Computed values

With GGA-PBEsol, we obtain for Ta at the coincidence interface of Ir(111) with Ti-terminated TiN(111) (one solute atom per 1.02 nm², matched at 16:13 surface cells, rotated by 13.9°, TiN strained by 0.8% and 0.8%) (remark: not checked against measurements; an idealized interface, with no sites tried inside the TiN) a segregation energy from a substitutional site in bulk Ir (negative if bound) (most stable site) of 0.13 eV.